DFT results

PBE gives the (100) surface of LaY3P4 (I4/mmm) (11.6 Å film) a mean distance to the nearest neighbour of 2.816 Å, a distance between the film's outermost nuclei of 8.892 Å and a shortest distance between two atoms of 2.747 Å. PBEsol gives the (10-10) surface of In6PN5 (P31m) (5.5 Å film) a mean distance to the nearest neighbour of 2.119 Å, a distance between the film's outermost nuclei of 3.798 Å and a shortest distance between two atoms of 2.052 Å. PBE+D3(BJ) gives a freestanding sheet of rhombohedral BiSbS3 (R3m) (1 layer thick) a mean distance to the nearest neighbour of 2.734 Å, a height between the outermost atoms of 6.578 Å and a lattice constant a of 3.935 Å. PBE predicts that the MnP-type PdSi(010) surface (6.9 Å thick) has a mean distance to the nearest neighbour of 2.397 Å, a distance between the film's outermost nuclei of 4.911 Å and a shortest distance between two atoms of 2.372 Å.